First-principles data

formula; symmetry; theory; remark; ΔH_f [eV/atom]; experiment
GeInGa3Te7; #156; rVV10; -; -0.15; -
TiWO4; #119; rev-vdW-DF2; -; -2.58; -
Hf2Ta3N5; R-3m; PBEsol; -; -1.43; -
ScB3N4; #12; rev-vdW-DF2; -; -1.13; -
BaCd4La; F-43m; PBEsol; -; -0.29; -
Nb2WGe6; #21; r2SCAN; doubtful: it includes the strain energy of another functional's geometry; -0.17; -
SrCaSn2O6; #123; r2SCAN; -; -2.39; -
TaNbO5; #107; MACE-MPA-0 (machine-learned potential); -; -2.76; -
CoFe; P-6m2; PBE; doubtful: a missing or small moment may come from starting with too little spin, or none; 0.16; -
AlAgCu; #74; rev-vdW-DF2; doubtful: it includes the strain energy of another functional's geometry; 0.09; -
NiBr2; R-3m; rev-vdW-DF2; -; -0.60; formation enthalpy = -211.9 kJ/mol (298.15 K)
CoCuAl4; #123; PW91; doubtful: it includes the strain energy of another functional's geometry; -0.24; -